Calculated properties

Li2BaZrO4 (No. 121) by DD-RSH-CAM => computed Eg (direct) 7.392 eV
NaCaTeI (No. 160) by GGA-PBEsol => Debye temperature from elastic constants 177.3 K
TaMoAu2 (No. 65) by PET-OMAD-S (machine-learned potential) => compression modulus 219 GPa
Sr2AgZn (No. 38) by rev-vdW-DF2 => shear sound speed (polycrystalline) 1.689 km/s, Debye temperature from elastic constants 177.9 K
MnTeF (P3m1) by DFT-LDA (remark: not the ground state) => elastic modulus C11 109.8 GPa, elastic modulus C12 70.14 GPa, elastic modulus C13 32.89 GPa, elastic modulus C33 46.31 GPa, elastic modulus C44 6.56 GPa, VRH Poisson's ratio 0.388
CsCaBr3 (No. 127) by PBEsol+D3(BJ) => V/N 33.1 Å³ per atom
WRh (P4/mmm) by r2SCAN meta-GGA => Debye temperature from elastic constants 431.0 K
ordered In0.8Al0.2P0.8Sb0.2 (No. 44) by DFT-LDA (remark: doubtful: the gap is so narrow that the bands may be inverted) => directional harmonic mean hole mass ⟨1/mh*⟩⁻¹ 0.103 m0
ordered Hg0.75Cd0.25S0.5Se0.5 (No. 35) by PET-OMAD-S (machine-learned potential) => lowest zone-center optical phonon frequency (negative if imaginary) 15.60 cm-1
La2PdCuGe2 (No. 187), +1.6% uniaxial deformation along [1-100] by r2SCAN meta-GGA => lattice constant a 4.357 Å, lattice parameter c 8.417 Å, density 7.197 g/cm3, average nearest-neighbor distance ⟨dNN⟩ 2.745 Å, shortest bond length from La to its first coordination sphere 3.245 Å, d_max from La to its first coordination shell 3.306 Å
Au2AgPd2Sn (P-4m2), on the lattice of Au2AgIn2Sn by r2SCAN meta-GGA => c-axis resistivity scaling figure of merit (ρ0λ) 17.24 10⁻¹⁶ Ω m²
Al5N2P2As (No. 160) by MACE-MPA-0 (machine-learned potential) (remark: without LO-TO splitting) => highest Γ-point phonon frequency 707 cm-1